Computed values

PET-OMat-S (machine-learned potential) gives Ca4La4IrRu [#139] (-1% (001) biaxial strain) (remark: without LO-TO splitting) a highest-frequency Γ mode without LO–TO splitting of 214 1/cm.

PBEsol predicts that In2Au3As5 [#160] (constrained to the In2Au3Sb5 lattice) (remark: without LO-TO splitting) has a highest-frequency Γ mode without LO–TO splitting of 157 1/cm.

r2SCAN predicts that Rh4Sn3Pb5 [#215] (uniaxial strain ε = +2.4% along [110]) (remark: without LO-TO splitting) has a highest-frequency Γ mode without LO–TO splitting of 155 1/cm.

HSE06 predicts that MgCdSeS [#25] ((001) biaxial strain, ε∥ = -2.25%, ε⊥ = 0) (remark: without LO-TO splitting) has a highest-frequency Γ mode without LO–TO splitting of 290 1/cm.